First-principles data

Compound  Functional  Remark  Intralayer hop rate per path on the terrace, 25 °C [s⁻¹]  Intralayer hop rate per path on the terrace, 100 °C [s⁻¹]  Intralayer hop rate per path on the terrace, 250 °C [s⁻¹]  Intralayer hop rate per path on the terrace, 400 °C [s⁻¹]
isolated Mg adatom at the A step of stepped Re(0001) (square microfacet)  transition-state theory on RPBE with r2SCAN+rVV10's prefactor  the same calculation in r2SCAN+rVV10 missed its lab check on barriers; only a scale, as the barrier is under 3 kT  1.7e+11  3e+11  5.6e+11  7.9e+11
Hf/Ta(110), single adatom at a close-packed step  transition-state theory on PBEsol  the same calculation in r2SCAN+rVV10 missed its lab check on barriers  2.1e+06  3.1e+07  6.7e+08  3.6e+09